An isolated sheet of NbSe<sub>2</sub> (both in-plane lattice constants changed by +1.2%) was studied in DFT-PBEsol (remark: without LO-TO splitting), where its top zone-centre optical mode equals 282 1/cm.

Within LAK, Pb2NbZrO6 [P4/mmm] is found to have a calculated E<sub>gap</sub> of 0.00 eV.

Within AM05, Ti<sub>3</sub>CaBa<sub>2</sub>O<sub>9</sub> [Cmmm, orthorhombic] is found to have a m<sub>e</sub>* of 0.54 m0.

Al<sub>3</sub>Ta<sub>2</sub>Sc<sub>2</sub> [P6/mmm, hexagonal] was studied in DFT (LDA), where its N(E) within ~0.2 eV of E<sub>F</sub> equals 0.593 states/eV per atom.